Computed values

Crystal & Space group & System & Method & Volume change [%] \\
\hline
In5N4P & R3m & under 10 GPa & r²SCAN & -7.064 \\